Simulation summary

Q: What does r2SCAN meta-GGA give for Ni7PdCu2Ag2 (No. 1) (remark: doubtful: it includes the strain energy of another functional's geometry)?
A: The formation energy referenced to the C2/m phases of Pd4CuAg and Ni4CuAg is 9.182 meV atom⁻¹.